{"formula": "ScSb3Se6", "sg": "R-3m, rhombohedral", "case": "(0001)-plane biaxial strain: -1%", "xc": "r²SCAN+rVV10", "ε_⊥ (normal to the (0001) plane) [%]": 0.860}
{"formula": "NbW3S3Se5", "sg": "P3m1, trigonal", "case": "(0001)-plane biaxial strain: +1%", "xc": "r²SCAN+D3(BJ)", "ε_⊥ (normal to the (0001) plane) [%]": -0.349}
{"formula": "Au3InBi", "sg": "P3m1, trigonal", "case": "(0001)-plane biaxial strain: +1%", "xc": "DFT (r2SCAN)", "ε_⊥ (normal to the (0001) plane) [%]": -1.168}
{"formula": "V4ZrS10", "sg": "P-3m1, trigonal", "case": "(0001)-plane biaxial strain: -1%", "xc": "r²SCAN+rVV10", "ε_⊥ (normal to the (0001) plane) [%]": 0.643}
{"formula": "Al6N2P3As", "sg": "P3m1", "case": "+2% biaxial strain in the (0001) plane", "xc": "DFT (r2SCAN)", "ε_⊥ (normal to the (0001) plane) [%]": -1.161}
{"formula": "CaSn2Te3", "sg": "P-3m1, trigonal", "case": "(0001)-plane biaxial strain: +2%", "xc": "hybrid DFT (HSE06)", "ε_⊥ (normal to the (0001) plane) [%]": -1.890}
{"formula": "V3Cr3Ge2", "sg": "R32, rhombohedral", "case": "(0001)-plane biaxial strain: -1.6%", "xc": "DFT (r2SCAN)", "ε_⊥ (normal to the (0001) plane) [%]": 1.280}
{"formula": "2H delafossite copper(I) chromite", "case": "(0001)-plane biaxial strain: +0.75%", "xc": "DFT (PBEsol)", "ε_⊥ (normal to the (0001) plane) [%]": -0.446}
{"formula": "IrPt4Ag3", "sg": "P3m1, trigonal", "case": "(0001)-plane biaxial strain: +1%", "xc": "DFT (PBEsol)", "ε_⊥ (normal to the (0001) plane) [%]": -0.936}
{"formula": "Mg3Cd3S4Se2", "sg": "P3m1, trigonal", "case": "(0001)-plane biaxial strain: -1.5%", "xc": "hybrid DFT (HSE06)", "ε_⊥ (normal to the (0001) plane) [%]": 1.322}
{"formula": "TiPt2S3Se3", "sg": "P3m1, trigonal", "case": "(0001)-plane biaxial strain: +0.8%", "xc": "HSE06+D3", "ε_⊥ (normal to the (0001) plane) [%]": -1.097}
{"formula": "MgCu7S5Se3", "sg": "P3m1, trigonal", "case": "(0001)-plane biaxial strain: +0.5%", "xc": "DFT (r2SCAN)", "ε_⊥ (normal to the (0001) plane) [%]": -0.534}
{"formula": "AgF2H", "sg": "R-3m, rhombohedral", "case": "(0001)-plane biaxial strain: +1%", "xc": "DFT (PBEsol)", "ε_⊥ (normal to the (0001) plane) [%]": -1.367}
{"formula": "Li3N", "sg": "P6/mmm", "case": "-2% biaxial strain in the (0001) plane", "xc": "DFT (r2SCAN)", "ε_⊥ (normal to the (0001) plane) [%]": 0.177}
{"formula": "FeCo3Ni3", "sg": "P63/m", "case": "-3.6% biaxial strain in the (0001) plane", "xc": "DFT (PBEsol)", "ε_⊥ (normal to the (0001) plane) [%]": 2.099}
{"formula": "Hf5Ga3", "sg": "P63/mcm, hexagonal", "case": "(0001)-plane biaxial strain: +0.8%", "xc": "DFT (r2SCAN)", "ε_⊥ (normal to the (0001) plane) [%]": -0.465}
{"formula": "In7GaTe3Se5", "sg": "P3m1, trigonal", "case": "(0001)-plane biaxial strain: +1.5%", "xc": "HSE06+D3", "ε_⊥ (normal to the (0001) plane) [%]": -1.004}
{"formula": "CaYZn2Ga2", "sg": "P-3m1, trigonal", "case": "(0001)-plane biaxial strain: +1%", "xc": "DFT (r2SCAN)", "ε_⊥ (normal to the (0001) plane) [%]": -0.799}
{"formula": "GeSi2", "sg": "P-3m1, trigonal", "case": "(0001)-plane biaxial strain: -1.2%", "xc": "hybrid DFT (HSE06)", "ε_⊥ (normal to the (0001) plane) [%]": 0.388}
{"formula": "HfSnSe4", "sg": "P-3m1, trigonal", "case": "(0001)-plane biaxial strain: +2%", "xc": "r²SCAN+D3(BJ)", "ε_⊥ (normal to the (0001) plane) [%]": -1.173}
{"formula": "WNb2S4Se2", "sg": "P3m1, trigonal", "case": "(0001)-plane biaxial strain: +4.5%", "xc": "r²SCAN+D3(BJ)", "ε_⊥ (normal to the (0001) plane) [%]": -1.421}
{"formula": "Cd2Hg2STe3", "sg": "P3m1, trigonal", "case": "(0001)-plane biaxial strain: +0.5%", "xc": "DFT (r2SCAN)", "ε_⊥ (normal to the (0001) plane) [%]": -0.388}